RPBE//rev-vdW-DF2 run on AlH2Cp adsorbed on Al/Cu-terminated η2-CuAl(001) (axes b < c < a) (remark: the same calculation in rev-vdW-DF2 missed its lab check on binding energies) finished: ΔG of adsorption at 200 °C and a pressure of 10 Pa, harmonic adsorbate model = 0.06 eV, ΔG of adsorption at 300 °C and a pressure of 10 Pa, harmonic adsorbate model = 0.33 eV, ΔG of adsorption at 400 °C and a pressure of 10 Pa, harmonic adsorbate model = 0.60 eV
optB88-vdW//rev-vdW-DF2 run on CH3N(CH3)CH2CH2NCH2 adsorbed on Al-terminated NiAl(100) (remark: the same calculation in rev-vdW-DF2 missed its lab check on binding energies) finished: ΔG of adsorption at 200 °C and a pressure of 10 Pa, harmonic adsorbate model = -1.88 eV, ΔG of adsorption at 300 °C and a pressure of 10 Pa, harmonic adsorbate model = -1.55 eV, ΔG of adsorption at 400 °C and a pressure of 10 Pa, harmonic adsorbate model = -1.23 eV
r2SCAN+rVV10//rev-vdW-DF2 run on NiCp(NO) adsorbed on Al-terminated Ni2Al3(10-11) (remark: the same calculation in rev-vdW-DF2 missed its lab check on binding energies; some starts fell apart, so it may be short-lived) finished: ΔG of adsorption at 200 °C and a pressure of 10 Pa, harmonic adsorbate model = -2.32 eV, ΔG of adsorption at 300 °C and a pressure of 10 Pa, harmonic adsorbate model = -2.05 eV, ΔG of adsorption at 400 °C and a pressure of 10 Pa, harmonic adsorbate model = -1.78 eV
rev-vdW-DF2 run on Rh(100) with adsorbed BH2OC(CH3)(CHC(CH3)(O)) (remark: this method missed its lab check on binding energies; a lower, chelated state may have been missed; some starts fell apart, so it may be short-lived) finished: ΔG of adsorption at 200 °C and a pressure of 10 Pa, harmonic adsorbate model = -0.85 eV, ΔG of adsorption at 300 °C and a pressure of 10 Pa, harmonic adsorbate model = -0.55 eV, ΔG of adsorption at 400 °C and a pressure of 10 Pa, harmonic adsorbate model = -0.25 eV